First-principles data

compound, case, method, remark, ferroelectric switching barrier [meV per formula unit]
wurtzite-type GaN, "(0001) film at +3% biaxial strain, lowest unconstrained path found for polarization reversal in 48 formula units", DFT (PBEsol), not checked against measurements, 101.2